Computed values

Compound	System	Theory	Remark	log₁₀ of the rate of crossing the barrier from the gas, per free site, in s⁻¹, at p = 1 Torr and T = 400 °C	log₁₀ of the rate of crossing the barrier from the gas, per free site, in s⁻¹, at p = 1 Torr and T = 600 °C	log₁₀ of the rate of crossing the barrier from the gas, per free site, in s⁻¹, at p = 1 Torr and T = 800 °C	log₁₀ of the rate of crossing the barrier from the gas, per free site, in s⁻¹, at p = 1 Torr and T = 1000 °C
H-terminated Si(110) except at the reaction site	reaction SbH3(g) → SbH2* + H* (dissociative adsorption) at two bonded surface atoms (bare Si and bare Si), 1.25 nm² cell	transition-state theory on RPBE//r²SCAN+rVV10	r2SCAN+rVV10 missed its lab check on barriers	0.5	0.9	1.1	1.3